Simulation summary

compound	space group	theory	result
Sc6SbTe2	Pnma	r2SCAN meta-GGA	shortest Sc–Te bond length 2.87 Å; shortest Sc–Sb bond length 2.90 Å
SrBi2ScO6	R3	r2SCAN meta-GGA	D(EF) 0.059 per eV per atom
CdZnTe2	I-42d	r2SCAN+rVV10	5p-projected electron count per Te site in the occupied bands 5.1; band center ε_5p − E_VBM of occupied Te states -2.23 eV
Na3ScNp2Se6	C2/m	r2SCAN+rVV10	magnitude of ms(Np) with SOC 3.57 Bohr magnetons; total ms (with SOC) 7.75 μB per formula unit
FeIr4ZnGa2	P4/mmm	r2SCAN meta-GGA	atomic volume 13.6 A^3/atom
C12H14N2O2S	P2_1	r2SCAN+SOC	spin-orbit-induced spin splitting in the valence band 9 meV; magnitude of the conduction-band spin splitting 0.00 meV
TaRhPd6	I4/mmm	r2SCAN meta-GGA	enthalpy of formation -0.33 eV per atom
HfV4Mo	F-43m	r2SCAN meta-GGA	ε′(633 nm) 2.6; imaginary part of the dielectric function at 633 nm 44